{"formula": "ruthenium metal (Ru)", "sg": "No. 194", "case": "cleavage fracture on a (0001) plane decorated with Te_Ru substitutional defects, Te areal density 3.95 nm⁻², i.e. 1 per 4 in-plane primitive cells, uncharged cell, interlayer spacing 2.13 Å at the cut", "xc": "r²SCAN", "remark": "not checked against measurements", "change in the rigid work of separation per Te atom (from the pure crystal's) [eV]": -2.55, "peak traction (in rigid separation) [GPa]": 29.7, "relative change in the peak traction (from the pure crystal's) [%]": -25.0}